Simulation summary

ωB97M-V/C-PCM//B3LYP-D4 gives Si-O bond breaking by H$_3$PO$_4$(aq) in SiO$_2$ modeled as a Si(OH)$_2$F-OSi(OH)$_3$ cluster (with 6 extra explicit water molecules and 1 M etchant, via an associative route) (remark: this method missed its lab check; the change with temperature is unreliable) a common logarithm of the transition-state theory (TST) rate per bond per second in 1 molar etchant at 80 °C of 0.5 and a common logarithm of the transition-state theory (TST) rate per bond per second in 1 molar etchant at 160 °C of 0.3.
one-shot HSE06 on r²SCAN+rVV10 orbitals and geometries gives a free-standing (100) film of 6 cation layers cut from polar orthorhombic (Pca21) Hf0.5Zr0.5O2 (polar axis c, Hf and Zr in alternate planes, 1×2 cell, bare, doped with 1 Ba for Hf and 1 O vacancy per 51 Å² cell, dopants in the second cation layer at the face with the lower vacuum level before doping) (remark: the same calculation in r2SCAN+rVV10 missed its lab check; includes a lasting rearrangement of the host) a segregation energy of Ba from the film's middle, negative if favorable of -0.846 eV per Ba.
HSE06-D3(BJ)//r²SCAN+rVV10 predicts that the etch step (*O)3SiF + HF(g) → (*O)2SiF2 + *OH (HF breaking the Si-O back bond, with a neighbouring group of the surface as the proton's relay) on non-crystalline SiO$_2$ with free OH at an areal density of 1.4 nm⁻² (at the silicon atom that originally has one 1.58 Å Si-F bond and 1.63, 1.63 and 1.65 Å Si-O bonds, losing the 1.63 Å bond, 1.45 nm² per cell) (remark: r2SCAN+rVV10 missed its lab check on barriers; one patch of a glass that a learned potential made; one site of one small amorphous model; other bonds change too; the surface is metastable, as it has a lower form) has an energy barrier from the adsorbed reactants to the transition state of 1.76 eV, a ΔE‡ measured from the separated reactants of 1.18 eV and an activation energy of the reverse reaction of 2.42 eV.
r²SCAN+rVV10 predicts that a bilayer of GaSe-type Ga2SSe (S-Ga-Ga-Se from the bottom) sliding from AbbA BaaB to AbbA CbbC stacking (atomic planes listed from the bottom, A/B/C for anions and a/b/c for cations) (remark: not checked against measurements; the shear stress is rough) has a peak interlayer shear stress (out of AbbA BaaB stacking) of 251 MPa.
r2SCAN gives an O vacancy decorated with NH near the interface of amorphous SiO$_2$ on amorphous InGaZnO$_4$ (z = 3.3 Å into amorphous InGaZnO$_4$, with z = 0 at interface 1) (remark: one site in one model; the glass itself may hold the carrier; the passivant doesn't stay bonded at the defect; includes a wider rearrangement of the stack; an unsure charge correction; its depth differs with its charge; the same calculation in HSE06 missed its lab check) an E(+6/+4) − E$_V$, with E$_V$ of amorphous InGaZnO$_4$ of 0.27 eV and an E(+4/+2) − E$_V$, with E$_V$ of amorphous InGaZnO$_4$ of 0.71 eV.
transition-state theory on RPBE with PBEsol's prefactor predicts that a single adatom of Mo at a step of type A (square microfacet) on Pd(111) (remark: the same calculation in r2SCAN+rVV10 missed its lab check on barriers; the adatom is metastable, as it's lower once it enters or rearranges the surface; functionals disagree on its spin; the slab's magnetism may be an artefact; the prefactor is assumed, and may be tenfold off) has a terrace hopping rate per path at 25 °C of 2.1e+11 s⁻¹.
PBEsol on r²SCAN+rVV10 geometries gives a freestanding (100)-oriented ZrO$_2$ thin film 6 cation layers thick, cut from the ferroelectric orthorhombic Pca2_1 phase (polar axis: c, supercell: 1×2 (51 Å²), surfaces: bare, defects per supercell: 2 Lu_Zr + 1 V_O, dopant position: outermost cation layer) (remark: not checked against measurements; the doped film is only metastable) a solution energy of Lu taking up bixbyite Lu$_2$O$_3$ and giving off monoclinic ZrO$_2$ of 0.215 eV per Lu and a change in the vacuum level difference across the slab relative to the undoped slab (surface closer to the dopants minus surface farther away) of -0.53 eV.
PBEsol ΔSCF on r²SCAN geometries gives Ga on In's site next to Mo on In's site in bixbyite In2O3 [Ia-3] (charge +3, on the In site with 6 O at 2.13 to 2.23 Å, atom: Mo with 6 O at 1.81 to 2.17 Å, part of the defect) (remark: such values missed their lab check, which had only other elements; less sure, as charge may have moved towards the hole) a Mo 3d XPS chemical shift vs. Mo on the In site (q = +3) of -0.08 eV.
r²SCAN ΔSCF predicts that an In atom (neighbours O at 2.05, 2.11, 2.15 and 2.18 Å; H at 1.77 Å; nearest metal Zn at 3.18 Å; 1.77 Å from the defect) at interstitial H (charge -1; as H on metal; nearest metals In at 1.8 Å, In at 2.0 Å, Zn at 2.5 Å, Zn at 2.7 Å and In at 2.9 Å) in a-In–Ga–Zn–O with cation ratio In:Ga:Zn = 5:1:3 (remark: not checked against measurements; a learned potential made the glass; usually not the lowest form at this charge; without the cell's charged background, about 0.2 eV higher per unit of positive charge) has an In 3d binding energy relative to the average for indium in the defect-free film of -0.49 eV.
G0W0@r²SCAN + r²SCAN relaxation energies gives Pd replacing Ga in zinc blende GaP [F-43m, no. 216] (remark: less sure for a partly filled d or f shell; a charge may not be stable; not converged with the cell's size; not checked against measurements) a triple acceptor level (2−/3−) above E$_v$ of 2.25 eV.
r²SCAN on r²SCAN+rVV10 geometries gives a surface Si atom (bonded to 3 N, and to N of the adsorbate; 0.3 Å below the adsorbate-free surface's top heavy atom; one of 3 alike) beside intact adsorbed ZrCp(NMe2)3 on clean β-Si$_3$N$_4$(0001) surface (at a coverage of 0.67/nm²) (remark: the surface is metastable, as it has a lower form; partly dissociated, with a bond stretched by over 18%) a ground-state QTAIM charge of Si of 3.05 e, a Bader charge of Si with the core hole (hole charge included) of 2.94 e and a CLS_max − CLS_min for Si 2p3/2 over like atoms (initial state) of 0.09 eV.
PBEsol on HSE06 geometries gives a pair made of a substitutional S atom and a substitutional S atom in diamond (C) (charge -1, spin 1/2, about Cs symmetry, nucleus: C with 4 C at 1.48 to 1.56 Å, 2.43 Å from the atom with the most spin, mean of 2 alike) an A$_{iso}$(¹³C) of 34.3 MHz, a ¹³C anisotropic hyperfine parameter b (A∥ = a + 2b) of 1.41 MHz and a Voronoi spin population of the atom of 0.014 electrons.
PBEsol + non-self-consistent spin-orbit coupling on rescaled r²SCAN geometries predicts that an unsupported (100) film with a thickness of 0.92 nm, made of Mo$_3$Si [Pm-3n, no. 223] (7 atomic layers thick, Mo/Si-terminated on both sides, at 300 K, current parallel to the better-conducting in-plane <100> axis) (remark: not checked against measurements) has a ballistic conductance per unit width G/W of 8.37 G₀/nm, a ballistic electrical conductance divided by cross-section area of 0.712 ×10¹⁵ S/m², an area-normalized ballistic conductance relative to bulk of 0.885 and a conductivity relative to bulk at the same constant relaxation time of 0.567.
r²SCAN on HSE06 geometries predicts that N on O's site next to W on Hf's site in HfZrO4 [Pc] (polar orthorhombic phase, Hf and Zr in alternate (001) planes, charge 0, spin 1/2, on the O site with 2 Hf and 1 Zr at a mean 2.11 Å, about C1 symmetry, nucleus: Zr with 7 O at 2.04 to 2.28 Å, 3.4 Å from the atom with the most spin) (remark: hardly checked against measurements for such a metal; the isotropic part lacks core polarization; in a test radical the isotropic part was over 25% off the all-electron value) has a ⁹¹Zr dipolar hyperfine term T (A∥ = a$_{iso}$ + 2T) of -0.72 MHz.
r²SCAN+rVV10 predicts that (0001)-oriented wurtzite Al$_{0.86}$Sc$_{0.14}$N between short-circuited nitrogen-terminated TaN(111) electrodes (t = 8 cation layers, cation-ordered alloy (minority species in zigzag chains), TaN (B1) strained to lattice-match the film, abrupt monodomain model, P directed toward this interface) (remark: not checked against measurements; an electrode reconstructed) has an areal number density of film Al to electrode N contacts of 8.2 per nm², a minimum distance between Al in the film and N in the electrode of 1.92 Å, a mean contact distance d(Al_film–N_electrode) of 2.05 Å, an areal number density of film Sc to electrode N contacts of 4.9 per nm², a minimum distance between Sc in the film and N in the electrode of 2.35 Å and a mean contact distance d(Sc_film–N_electrode) of 2.51 Å.
B3LYP-D4/C-PCM gives the third intermediate in the aqueous cleavage of the Si-N bond of Si(NH2)2-NH in the ring Si(NH2)2NH(SiH2NH)3 (a cluster model of silicon nitride) by HF with H3O⁺ (3 further explicit waters, etchant at 1 mol/L, its parts already together, associative path; at this point: adduct) a r(Si–N_leaving) of 1.850 Å, a silicon–oxygen distance in the new bond of 1.642 Å and an angle of the new bond relative to the bond to the leaving group of 112 deg.
DLPNO-CCSD(T)/CBS//B3LYP-D4 plus ωB97M-V/SMD solvation gives the aqueous oxidation of the Si-P bond of SiH2(OH)-PH2 (a cluster model of phosphorus-doped silicon) by H2O2 with HF (3 extra explicit H2O, preassociated etchant at 1 mol/L, multistep oxidation) (remark: this method missed its lab check; the change with temperature is unreliable) a log10 k (Eyring, per bond, k in s⁻¹, 80 °C, 1 M preassociated etchant) of -1.0.
r2SCAN gives polar orthorhombic Hf$_{0.5}$Zr$_{0.5}$O$_2$ (space group 29) with cation-site Ba at 3.12% and compensating O vacancies on 1.56% of the O sublattice (lattice-matched to the polar phase's (001) plane under -2% biaxial strain, own minimum-energy orientation, cation disorder from a single Zr$_{16}$Hf$_{15}$BaO$_{63}$ SQS) (remark: not checked against measurements) a shortest pseudocubic lattice parameter of 4.953 Å, a pseudocubic lattice parameter b$_{pc}$, with a$_{pc}$ ≤ b$_{pc}$ ≤ c$_{pc}$ of 5.183 Å and a longest pseudocubic axis of 5.306 Å.
ωB97M-V//ωB97X-D3(BJ) gives the gas-phase protolysis Si(CH3)4 + CH3C(O)OH → Si(CH3)3(OC(CH3)(O)) + CH4 an Eckart tunnelling correction κ for the highest-energy TS at 100 °C of 2.7, an Eckart tunnelling correction κ for the highest-energy TS at 200 °C of 1.8, an Eckart tunnelling correction κ for the highest-energy TS at 300 °C of 1.5 and an Eckart tunnelling correction κ for the highest-energy TS at 400 °C of 1.3.
PBE0-D3(BJ)/SMD//B3LYP-D4 gives the aqueous oxidation of the Si-Si bond of SiF2-Si on an edge of a ten-atom cage cut from silicon and capped with H, as on a (100) face (a cluster model of silicon) by ClO⁻ (3 further explicit waters, etchant at 1 mol/L, one-step oxidation) (remark: this method missed its lab check; rough, as its top isn't a saddle; only the oxidant's O transfer was searched, and its Cl transfer may be much faster) a maximum Gibbs energy rise from the reactants or any minimum to a later transition state at 25 °C of 44.5 kJ/mol and a common logarithm of the transition-state theory (TST) rate per bond per second in 1 molar etchant at 25 °C of 5.0.
harmonic transition-state theory on RPBE//rev-vdW-DF2 predicts that cyclo[C(CH$_2$CH$_3$)CH$_2$CH$_2$CH$_2$CH]* + * → cyclo[C(CH$_2$CH$_3$)CH$_2$CH$_2$CHCH]* + H* on CoSi$_2$(110) (Co/Si-terminated) has a lg(k$_{rev}$/s⁻¹) at 300 °C, site-normalised, unit coverages of 8.5 and a common logarithm of the reaction probability per molecule striking the surface from the gas at 300 °C of -14.4.
r²SCAN+rVV10 gives rutile TiO2 with 4 P for Ti and 1 Ti vacancy in 12 formula units (lowest arrangement found, stress-free, space group C2, the ideal rutile cell's axes a ≤ b) (remark: not checked against measurements; the rutile cell is partly reconstructed; undoped rutile TiO2 comes out much too soft; includes local shifts around the defects) an average a-axis polar displacement of titanium atoms of 0.288 Å, a mean Ti polar displacement ⟨u$_b$⟩ of 0.029 Å, an average polar shift of Ti in the c direction of 0.239 Å and an ionic polarisation using formal charges of 39.6 μC/cm².
rev-vdW-DF2 predicts that the Ni(PF$_3$)$_4$* → Ni(PF$_3$)$_3$* + PF$_3$* step on a mixed Ni/Si-terminated NiSi(111) slab carrying 5.2 co-adsorbed Cl per nm² (supercell area of 1.54 nm²) (remark: this method missed its lab check on clean surfaces' barriers; the barrier may be too high, as the path starts above the reactants' lowest state; the layer rearranges into a higher form than its reference, and a lower one may exist; the search may have missed a lower arrangement of the layer; the clean surface was searched harder than the layer) has a transition-state destabilisation relative to the clean surface, both energies referenced to the gas (positive = less stable) of 0.69 eV.
PBEsol gives the band of the O-H stretch of hydrogen-bonded OH bonded to two Al (the lower in wavenumber of 2 such; one mode per cell) at the reacting site after the step O-H* + MoOCl4 → O-MoOCl3* + HCl on hydroxylated α-Al2O3(0001), with 15.3 bridging OH per nm² (1.4 nm² cell) (remark: the product may have lower forms) an average bond length for the stretching mode of 0.989 Å.